Simulation summary

Ba5P4 in Cmce was studied in vdW-DF3-opt2, where its computed maximum bandgap in the neighbourhood of the Fermi energy equals 0.876 eV and its computed energy of the lowest unoccupied state relative to the highest occupied state equals 0.876 eV.